DFT results

crystal	method	elastic constant C33 [GPa]	elastic constant C44 [GPa]	elastic constant C66 [GPa]	experimental value
face-centered cubic Au	r²SCAN+D4	178	29.5	29.5	C44 = 41.95 GPa (single crystal, 293 K, adiabatic)